First-principles data

| Compound | Symmetry | Case | Theory | Remark | Result |
|---|---|---|---|---|---|
| Cd4SSeTe2 | No. 6 | -0.5% uniaxial strain along [010] | Stillinger-Weber (force field) | - | strain energy 0.157 meV atom⁻¹; uniaxial stress σ (positive in tension) -0.320 GPa |
| La2WS6 | No. 148 | at 4.5 GPa | rSCAN | doubtful | near-Fermi-level density of states (DOS, window half-width ≈ 0.2 eV) 0.159 states/eV per atom |